Computed values

formula, system, theory, intrinsic atomic orbital (IAO) charge of the La atom [e], "ligand IAO charge, 1-hydroxyethane-1,1-diphosphonate [e]", mean q_IAO per H₂O ligand [e], highest IAO charge on any H atom [e]
aqueous [La(C2H7O7P2)(H2O)7]²⁺, "capped square antiprismatic, singlet, ligand bound by 2 phosphoryl O, protonated at alcohol O and phosphoryl O ×3; ligand, in any protonation state: 1-hydroxyethane-1,1-diphosphonate", ωB97M-V/SMD//B3LYP-D4 with no outer waters, 1.68, -0.49, 0.12, 0.450